DFT results

ωB97X-D3(BJ) run on the gas-phase oxidative addition Rh(acac) + HF → RhH(acac)F, acac: acetylacetonate finished: F···H distance for the cleaved bond in the product = 2.54 Å, MBO of the broken F–H bond in the product = 0.00, interatomic distance R(Rh-F) of the newly created bond in the product = 1.91 Å, Rh–F Mayer bond order in the product (new bond) = 0.69, interatomic distance R(Rh-H) of the newly created bond in the product = 1.49 Å, Rh–H Mayer bond order in the product (new bond) = 0.98
ωB97X-D3(BJ) run on oxidative addition RhCl3(g) + HF(g) → RhHCl3F(g) finished: reacting F-H bond distance in reactant 2 = 0.93 Å, Mayer's bond order for the reacting fluorine-hydrogen bond in the second-listed reactant = 0.97, q(F) (Hirshfeld, second reactant) = -0.22 e
ωB97X-D3(BJ) run on gas-phase oxidative addition Ru(cymene) + HF → RuH(cymene)F, cymene: p-cymene finished: F···H distance for the cleaved bond in the product = 2.50 Å, MBO of the broken F–H bond in the product = 0.00, interatomic distance R(Ru-F) of the newly created bond in the product = 1.93 Å, Ru–F Mayer bond order in the product (new bond) = 0.64, interatomic distance R(Ru-H) of the newly created bond in the product = 1.60 Å, Ru–H Mayer bond order in the product (new bond) = 0.94